Simulation summary

Compound & Space group & Theory & Remark & Mixing energy relative to Cs$_2$AgTaS$_4$ and Cs$_2$NaTaS$_4$ in the Fddd structure [meV/atom] \\
\hline
AgCs$_4$NaS$_8$Ta$_2$ & F222 & r2SCAN+rVV10 & doubtful: it includes the strain energy of another functional's geometry & 10.96 \\